DFT results

LDA run on wurtzite AlN(11-20) surface (P63mc, no. 186), t_film = 7.8 Å finished: ionization energy = 5.90 eV [experiment: AlN (P63mc): ionisation energy = 9.5 eV (air-exposed epitaxial film, unchanged after sputter and anneal, synchrotron ARUPS)]
PET-OMat-S (machine-learned potential) run on scandium indium oxide (ScIn3O6) (R3, no. 146), neutral scandium-on-indium antisite (site 2 of 3), relative to the pure elements, supercell of 30 atoms finished: energy of formation = -4.89 eV
SevenNet-0 (machine-learned potential) run on orthorhombic Ca3NAs(001) surface, t_film = 10.0 Å finished: surface energy γ = 0.60 J/m²
PBEsol run on ordered AlAs0.25Sb0.75 (Cm, no. 8), neutral arsenic vacancy, 32 atoms per supercell (remark: doubtful: the moment doesn't fit the electron count, so bands are partly filled on this k-mesh) finished: calculated highest occupied to lowest unoccupied eigenvalue gap = 0.000 eV
r2SCAN run on strontium zirconium ruthenium oxide (Sr3Zr2RuO9) (P-3m1, no. 164) finished: isotropic aggregate V_P = 7.015 km/s, polycrystalline transverse sound velocity = 3.716 km/s, Debye temperature from elastic wave velocities = 519.7 K
PBE run on HfSnSe4, sheet finished: electron work function = 5.76 eV
r2SCAN run on Mo(111) surface (Im-3m, no. 229), t_film = 5.4 Å (remark: doubtful: it includes the strain energy of another functional's geometry) finished: surface energy γ = 3.30 J/m² [experiment: Mo (Im-3m): mean surface energy = 1.96 J/m² (solid at melting point)]
PBE run on kesterite Cu2ZnSiSe4, neutral copper-on-silicon antisite, relative to the pure elements, supercell of 32 atoms (remark: doubtful: it includes the strain energy of another functional's geometry) finished: energy of formation = 1.11 eV
r2SCAN run on NaCl-type MgTe finished: enthalpy of formation = -0.98 eV atom⁻¹ [experiment: MgTe (wurtzite, P63mc): formation enthalpy = -209.2 kJ/mol, or -1.084 eV/atom (298 K)]
rev-vdW-DF2 run on platinum telluride (Pt3Te2) (I4/mmm, no. 139), sheet, 1L (remark: doubtful) finished: N(E) within ~0.2 eV of E_F = 0.392 states/eV per atom
PBEsol run on silver iron arsenide (AgFeAs) (P4/nmm, no. 129), (001) facet, t_film = 12.2 Å (remark: doubtful) finished: N(E) within ~0.2 eV of E_F = 0.515 states/eV per atom
r2SCAN run on Ru-Pt compound RuPt (P-6m2, no. 187), (11-20) facet, t_film = 9.6 Å finished: surface energy γ = 2.49 J/m²
PBE+D3(BJ) run on VAsO5 (Pmn21, no. 31), sheet, 2 ML finished: electron affinity (EA) = 7.13 eV
PBEsol run on Cu2Sb-type MnAlGe(100) surface, t_film = 5.8 Å finished: N(E) within ~0.2 eV of E_F = 0.773 states/eV per atom, DOS spin polarization near E_F = -20.75 %, highest spin magnetic moment among all atomic sites = 2.332 Bohr magnetons
r2SCAN run on gallium scandium oxide (GaScO3) (C2/m, no. 12), (100) facet, t_film = 12.7 Å finished: calculated energy gap = 4.01 eV
LDA run on MgGePb2N4 (I-4, no. 82), neutral germanium vacancy, 32 atoms per supercell finished: average displacement of first-nearest-neighbor atoms away from the defect site = 0.286 Å, largest displacement of a host atom = 0.330 Å